First-principles data

According to r2SCAN on HSE06 geometries, a nickel-on-silicon substitution (NiSi) in zinc-blende GeSi (an ordered alloy, charge -1, spin 1/2, about Cs symmetry, nucleus: Si with 4 Ge at 2.39 to 2.41 Å, 3.94 Å from the atom with the most spin, mean of 2 alike) (remark: not the lowest state that a search found; not HSE06's ground state; the isotropic part lacks core polarization) has a ²⁹Si isotropic hyperfine coupling constant of -32.4 MHz and an anisotropic part b of the silicon-29 hyperfine interaction (where A∥ = a + 2b) of -3.93 MHz.